Task: estimate the DFT (PBEsol) result for Mo self-diffusion along the Σ11 (113)[1-10] symmetric tilt grain boundary in bcc Mo (remark: the same calculation in r2SCAN missed its lab check).
Answer: Mo vacancy migration energy along [1-10] 1.15 eV, Mo vacancy migration energy along [33-2] 1.15 eV, molybdenum self-interstitial migration barrier, [1-10] direction 0.87 eV and molybdenum self-interstitial migration barrier, [33-2] direction 1.08 eV

Task: estimate the RPBE result for Mo self-diffusion along the coincidence interface of Mo(110) with Ti(0001) (commensurate 15:14 supercell, rotated 0.4°, with Ti strained 1.4%/-0.6%) (remark: the same calculation in r2SCAN missed its lab check; an idealized interface; metastable, as the host can rebuild around the defect).
Answer: Mo vacancy migration energy along [-111] 1.20 eV and Mo vacancy migration energy along [1-12] 0.94 eV